At the SG4 level, α-quartz GeO2 [No. 152] (+3% biaxial strain in the (0001) plane) shows a strain energy E_s of 3.946 meV per atom and a direction-averaged in-plane stress σ_ip (positive for tension) of 1.800 GPa.
According to r²SCAN+D3(BJ), Al4Se3S3 [No. 8] (+0.5% uniaxial strain along [001]) has a strain energy E_s of 0.183 meV per atom and a σ (uniaxial, tension positive) of 0.546 GPa.
At the r²SCAN level, CsLiSnBr4Cl2 [No. 5] (-1% biaxial strain in the (001) plane) shows a strain energy E_s of 0.540 meV per atom and a direction-averaged in-plane stress σ_ip (positive for tension) of -0.244 GPa.
According to GGA-PBEsol, alpha-Ga2O3 (-3.6% biaxial strain in the (10-10) plane, other dimensions held) has a strain energy E_s of 42.56 meV per atom and a direction-averaged in-plane stress σ_ip (positive for tension) of -21.14 GPa.
At the PBEsol+D4 level, In2Al2PAs3 [No. 115] (+2% biaxial strain in the (110) plane, other dimensions held) shows a strain energy E_s of 8.942 meV per atom and a direction-averaged in-plane stress σ_ip (positive for tension) of 2.826 GPa.
At the MACE-MPA-0 (machine-learned potential) level, CsAuZnSe2 [No. 67] (+3.38% shear strain between [001] and [100]) shows a strain energy E_s of 1.178 meV per atom and a stress in shear of 0.359 GPa.
At the r²SCAN level, Cd4HgSeTe4 [No. 82] (+2.4% uniaxial strain along [110]) shows a strain energy E_s of 1.968 meV per atom and a σ (uniaxial, tension positive) of 0.790 GPa.
According to r²SCAN, CdZn3S3Te [P3m1] (-0.75% uniaxial strain along [1-100]) has a strain energy E_s of 0.288 meV per atom and a σ (uniaxial, tension positive) of -0.532 GPa.
At the GGA-PBEsol level, Na2PbHgCl6 [R3] (-1.5% uniaxial strain along [1-100]) shows a strain energy E_s of 0.357 meV per atom and a σ (uniaxial, tension positive) of -0.287 GPa.
According to GGA-PBEsol, Sr3PbO4 [No. 38] (+4.5% biaxial strain in the (100) plane) has a strain energy E_s of 30.12 meV per atom and a direction-averaged in-plane stress σ_ip (positive for tension) of 5.412 GPa.
According to GGA-PBEsol, Ca6S5Se [No. 12] (-1% uniaxial strain along [100]) has a strain energy E_s of 0.651 meV per atom and a σ (uniaxial, tension positive) of -0.912 GPa.
At the GGA-PBEsol level, wurtzite-derived Mg2PN3 (+2% biaxial strain in the (100) plane) shows a strain energy E_s of 7.535 meV per atom and a direction-averaged in-plane stress σ_ip (positive for tension) of 5.531 GPa.